Formula; Case; Method; Remark; Result
interstitial O near the interface of SiO2 on Si(110); 0.3 Å into the Si from interface 1, bonded to 3 Si at charge +2, bonded to 2 Si at charge 0; HISS; "one site in one model; one charge is only metastable; its depth differs with its charge; the same calculation in HSE06 missed its lab check"; "(+2/0) charge transition level above the Si VBM -0.54 eV; (+1/0) charge transition level above the Si VBM -1.33 eV"
nitrogen vacancy near the interface of silicon (001) with Si₄O₅N₂; a-Si₄O₅N₂ side, 1.7 Å from interface 1, site with 3 Si nearest neighbors; TASK; "one site in one model; one charge is only metastable; a lower state of another sort isn't counted; not converged with the cell's size; the same calculation in HSE06 missed its lab check"; (0/-1) charge transition level above the Si VBM -0.12 eV
O vacancy near the interface of Hf₀.₅Zr₀.₅O₂/SiO₂ on Si(001); 3.7 Å into the amorphous Hf0.5Zr0.5O2 from interface 3, the second interface of SiO2 with Hf0.5Zr0.5O2, at a site bonded to 2 Hf + 1 Zr; r2SCAN; "one site in one model; a metastable level in HSE06; not converged with the cell's size; the same calculation in HSE06 missed its lab check"; (+1/0) charge transition level above the Si VBM 0.36 eV
Si vacancy defect near the (001) Si/Si₃N₄ interface; 3.8 Å deep on the Si side of interface 2, 4 Si bonds at the site; HISS; "one site in one model; one charge is only metastable; a nearby site is lower; a lower state of another sort isn't counted; includes a wider rearrangement of the stack; not converged with the cell's size; the same calculation in HSE06 missed its lab check"; (+2/+1) charge transition level above the Si VBM -0.27 eV
interstitial O near the interfaces of HfO₂ on an interfacial SiO₂ layer on Si(001); defect 1.1 Å deep in amorphous SiO₂ from its interface (no. 1) with the top surface of (001)-oriented Si, bonding to 2 Si at net charge 0 and 2 Si at -2; HSE06; "one site in one model; one charge is only metastable; the defect moves or rebonds away from this site; not converged with the cell's size; its depth differs with its charge; this method missed its lab check"; "(-1/-2) charge transition level above the Si VBM -3.44 eV; E_CBM(Si) − ε(-1/-2) 4.57 eV; -1/-2 trap level above the valence band edge of amorphous SiO₂ 0.43 eV; (-1/-2) charge transition level below the CBM of amorphous SiO₂ 7.04 eV; -1/-2 trap level above the valence band edge of amorphous HfO₂ -0.25 eV; (-1/-2) charge transition level below the CBM of amorphous HfO₂ 5.80 eV"
oxygen vacancy near the interface of silicon (001) with Al₂O₃; in amorphous Al₂O₃, 5.4 Å from interface 1 (Al₂O₃ on the top Si(001) surface), site bonded to 4 Al; HISS; "one site in one model; one charge is only metastable; not converged with the cell's size; a lower structure may be missing; the same calculation in HSE06 missed its lab check"; "(+2/+1) charge transition level above the Si VBM 2.48 eV; (+2/0) charge transition level above the Si VBM 1.86 eV"